Computed values

r2SCAN run on Mn at the (21-31) twin boundary in hcp Ru, substituting for Ru 1.3 Å from the boundary plane, one solute atom per 0.93 nm² (remark: this method missed its lab check) finished: impurity segregation energy with respect to the substitutional position in bulk Ru (negative = attractive) = -0.31 eV
r²SCAN molecular dynamics run on NH₂- and NH-terminated a-Si₃N₄ (rearranged structure), one impact of a neutral 25 eV Ne atom, normally incident, aimed 1.12 Å from N at depth 4.2 Å and 0.41 Å from Si at depth 5.2 Å, substrate temperature 0 K, depths relative to the highest substrate atom, negative above it (remark: one trajectory, not a mean; a learned potential made the glass) finished: kinetic energy of the substrate at t = 147.4 fs = 8.09 eV, kinetic energy of the substrate at t = 187.9 fs = 6.78 eV, kinetic energy of the substrate at t = 228.4 fs = 5.21 eV
HSE06 run on hexagonal GaN, (V_{N}–Sn_{Ga}) defect complex, charge +1, spin 1/2, about C1 symmetry, nucleus: Ga with 4 N at 1.94 to 1.96 Å, 5.18 Å from the atom with the most spin (remark: the isotropic part lacks core polarization) finished: ⁶⁹Ga isotropic hyperfine coupling = 48.6 MHz, b(⁶⁹Ga) (axial hf term, A∥ = a + 2b) = 3.38 MHz
r2SCAN run on non-crystalline In₂O₃, O atom (bonded to 4 In; 3.66 Å from the defect) at two interstitial H from a split H2 (charge 0; as one H on metal and a hydroxyl; the metals nearest to either H are In at 1.7 Å, In at 2.7 Å, In at 2.8 Å, In at 2.9 Å and In at 3.2 Å) (remark: such values missed their lab check; a learned potential made the glass; includes a lasting rearrangement of the glass) finished: ¹⁷O quadrupolar coupling constant C_Q = 2.20 MHz, η_Q = 0.38
ωB97M-V/SMD//B3LYP-D4 run on Ge–Si oxidation reaction between ClO⁻ and the GeH(OH)₂–SiH₃ molecular cluster model of SiGe in aqueous solution, reactants plus 3 explicit H2O, etchant conc. 1 M, multistep oxidative route (remark: this method missed its lab check) finished: relative Gibbs energy of the pre-reactive complex (25 °C, separated reactants as zero) = 21.5 kJ mol⁻¹, first transition-state free energy referenced to the reactants at infinite separation (silicon–oxygen bond formation, 25 °C) = 36.1 kJ mol⁻¹, G_rel (intermediate, scissile bond intact, 25 °C, zero at separated reactants) = 19.0 kJ mol⁻¹, Gibbs energy of the second transition state relative to the separated reactants (Ge-O forms, Ge-Si breaks and O-Cl breaks, 25 °C) = 50.5 kJ/mol, G_rel of the product complex (25 °C, reference: infinitely separated reactants) = -421.5 kJ mol⁻¹
HSE06-D3(BJ)//r²SCAN+rVV10 run on (2×1)-reconstructed Ge(100) surface with each dimer atom capped by a single Br, etch step (*Ge)GeBr3 + HBr(g) → *GeH + GeBr4(g) (HBr breaking the last Ge-Ge back bond; once the site has reacted with 2 Br2), 1.28 nm² slab model (remark: includes the strain of a crowded layer; its k-points omit Γ, so the gap may be too wide; other bonds change too; the saddle covers only a later part of the step) finished: calculated transition-state bandgap of the thin slab with surface states = 1.29 eV
rev-vdW-DF2 run on transition state for F diffusion into Mo(111), 1.9 F atoms per nm², between the lowest-energy surface and subsurface (depth ≤ 2.15 Å) sites finished: h_F above the clean-surface top atomic plane = -0.93 angstrom, F–Mo NN distance = 1.99 angstrom, partial charge on F from Bader analysis = -0.76 e
transition-state theory on HSE06-D3(BJ)//r²SCAN+rVV10 run on monoclinic HfO₂(1̄11) ALD starting surface with 2.3 terminal hydroxyls and 2.3 bridging hydroxyls (OH) per nm², reaction O-H* + HfCl4 → O-HfCl3* + HCl (first ligand exchange), lateral cell area of 1.31 nm² (remark: r2SCAN+rVV10 missed its lab check on barriers; other bonds change too) finished: lg(k/s⁻¹), adsorbed state → TS, at 100 °C = -0.9, lg(k/s⁻¹), adsorbed state → TS, at 200 °C = 2.0, lg(k/s⁻¹), adsorbed state → TS, at 300 °C = 3.9, lg(k/s⁻¹), adsorbed state → TS, at 400 °C = 5.2
rev-vdW-DF2 + harmonic transition-state theory run on H out-diffusion at the N-terminated ε-TaN(101̄1) surface, from the preferred subsurface site in the top 2.15 Å to the preferred adsorption site, at 1.2 H atoms per nm², without tunneling (remark: not checked against measurements) finished: log₁₀[k(200 °C)/s⁻¹] = 12.9, log₁₀[k(300 °C)/s⁻¹] = 12.9, log₁₀[k(400 °C)/s⁻¹] = 13.0
HSE06 run on rutile GeO₂ in P4₂/mnm, (V_{Ge}–Sb_{Ge}) defect complex, charge -2, spin 1/2, about C1 symmetry, nucleus: Ge with 6 O at 1.85 to 1.91 Å, 1.91 Å from the atom with the most spin (remark: the isotropic part lacks core polarization) finished: isotropic component of the germanium-73 hyperfine tensor = 11.8 MHz, anisotropic ⁷³Ge hyperfine coupling constant b (A∥ = a + 2b) = -0.23 MHz
LAK on r²SCAN geometries run on amorphous In-Zn oxide (In:Zn = 2:1), In atom (bonded to 6 O at 2.04 to 2.37 Å), defect-free, quenched sample 8 (remark: such values missed their lab check, which had only other elements; a learned potential made the glass) finished: ¹¹⁵In quadrupole coupling C_Q (eQV_zz/h) = -297 MHz
HSE06 on r²SCAN geometries run on amorphous InGaZnO_x (In/Ga/Zn molar ratio 2/3/1), H on metal at an O vacancy holding two H (charge +2) (remark: such values missed their lab check, which had only other elements; a learned potential made the glass; some sites include a lasting rearrangement of the glass) finished: ²H nuclear quadrupole coupling constant C_Q (mean absolute value, 8 sites) = 0.076 MHz, minimum magnitude of the ²H quadrupolar coupling constant C_Q over 8 sites = 0.063 MHz, ²H nuclear quadrupole coupling constant C_Q (absolute value, maximum over 8 sites) = 0.104 MHz, ²H NQCC (C_Q) magnitude scatter (1σ, N = 8 sites) = 0.014 MHz
binary-encounter-Bethe (BEB) theory on G0W0 levels//ωB97X-D3(BJ) run on gaseous Hf(NMe2)(OH)2, name: (dimethylamido)dihydroxohafnium (remark: not checked against measurements) finished: electron-impact TICS at 50 eV = 17.4 Å², electron-impact TICS at 70 eV = 18.4 Å², electron-impact TICS at 100 eV = 17.9 Å², electron-impact TICS at 200 eV = 14.4 Å², electron-impact TICS at 500 eV = 8.52 Å², electron-impact TICS at 1000 eV = 5.19 Å²
CCSD(T)//ωB97X-D3(BJ) run on ionizing electron–Zr(GeH₃)Cl₃ collision in the gas phase that yields the ZrCl₃ cation, a neutral GeH₃ fragment and 2 free electrons (remark: not checked against measurements) finished: 0 K thermochemical limit for the reaction = 10.25 eV
HSE06 on r²SCAN geometries run on amorphous InGaZnO4 of low density (5.53 g/cm³), O atom (bonded to 1 In and 3 Zn; 3.54 Å from the defect) at interstitial H (charge +1; as a hydroxyl; nearest metals Ga at 2.3 Å, Zn at 2.3 Å, Zn at 2.7 Å, Ga at 2.8 Å and In at 3.0 Å) (remark: such values missed their lab check; a learned potential made the glass) finished: ¹⁷O quadrupolar coupling constant C_Q = -1.65 MHz
RPBE//rev-vdW-DF2 run on SiHCl3 adsorbed on Ru/Si-terminated CsCl-type RuSi(110) precovered with 2.1 tmm per nm², 0.97 nm² cell, tmm: trimethylenemethane (remark: the same calculation in rev-vdW-DF2 missed its lab check on clean surfaces; it may split as it lands) finished: adsorption energy, with more negative values meaning stronger binding = 0.29 eV